rev-vdW-DF2 predicts that outward P diffusion at the Mo/Si-terminated (110) facet of tetragonal MoSi₂ (phosphorus at 1.9 atoms/nm², subsurface-to-surface, from the lowest-energy site 2.15–4.3 Å deep to the lowest-energy surface site) (remark: not checked against measurements; metastable, as a structure with a displaced host atom lies over 1 eV lower; a lower route may have been missed; the saddle leads to a state with a displaced host atom; not the effective barrier, as the route passes a lower minimum that would trap the atom) has an ETS − EIS without zero-point energy of 0.15 eV.